| compound | space group | case | functional | remark | ⁹¹Zr nuclear quadrupole coupling constant (NQCC) [MHz] |
|---|---|---|---|---|---|
| monoclinic ZrO2 | P21/c | La on Zr's site next to Ta on Zr's site, charge +1, spin 1/2, about C1 symmetry, nucleus: Zr with 7 O at 2.01 to 2.38 Å, 2.22 Å from the atom with the most spin | DD-PBE0 on HSE06 geometries | not checked against measurements; a lower, rearranged state exists | 28.6 |
| ordered Hf0.5Zr0.5O2 | Pc, No. 7 | tungsten substituting for hafnium, polar orthorhombic phase, Hf and Zr in alternate (001) planes, charge -1, spin 3/2, about C1 symmetry, nucleus: Zr with 7 O at 2.05 to 2.29 Å, 3.42 Å from the atom with the most spin | PBEsol on HSE06 geometries | not checked against measurements | 17.4 |